Simulation summary

Formula  Space group  Functional  Formation energy [eV per atom]
Cs6OS2  Fm-3m  r2SCAN+rVV10  -1.2
hexagonal NaPt  P6̄m2  r2SCAN meta-GGA  -0.2
trigonal Ca₂Au₂PbBi  P3m1  r2SCAN meta-GGA  -0.7
KIrSnH6  R3m  r2SCAN meta-GGA  -0.2
cubic Sc₂RuIn  Fm3̄m  DFT (PBE)  -0.4
rhombohedral Bi₃ScO₆  R3̄  r2SCAN meta-GGA  -1.9
orthorhombic BaYInTe₃  Imm2  DFT (PBE)  -1.2
tetragonal MgGe  P4/mmm  r2SCAN meta-GGA  0.0
BaHf2Se4  C2/m  r2SCAN+rVV10  -1.7
cubic Li₂InSi  F4̄3m  r2SCAN meta-GGA  0.0
Ti28Al16N17  P3m1  r2SCAN meta-GGA  -1.3
ScAlMoO6  Pbcn  r2SCAN+U  -2.9
tetragonal InSbTe₂  I4₁/amd  r2SCAN meta-GGA  -0.2
monoclinic PtGeSb  P2₁/c  r2SCAN meta-GGA  -0.5
Hg3Al2S4  C2/m  r2SCAN+D4  -0.7
monoclinic Li₈SiO₆  Cm  HSE06 hybrid DFT  -2.2
tetragonal Cs₂GaBrF₄  P4/mmm  r2SCAN+rVV10  -2.8
tetragonal YScSe₄  P4mm  optB86b-vdW  -1.5
cubic Sr₂Pt  Fm3̄m  DFT (PBEsol)  -0.6
trigonal InNb₆Se₂S₆  P3̄  r2SCAN+rVV10  -1.1
Tl3OCl  P63/mmc  HSE06 hybrid DFT  -0.7
tetragonal LaGaSiO  P4/nmm  r2SCAN meta-GGA  -1.7
tetragonal LiSrP  P4/nmm  r2SCAN meta-GGA  -1.1
tetragonal YAgSb₂  P4/nmm  r2SCAN+rVV10  -0.7